DFT results

crystal	case	theory	remark	E_seg relative to a substitutional site in bulk Ir (negative if bound) [eV]
Mo at the Σ5 (310)[001] symmetric tilt grain boundary in fcc Ir	substituting for Ir 1.8 Å from the boundary plane, one solute atom per 0.94 nm²	r²SCAN	this method missed its lab check	0.23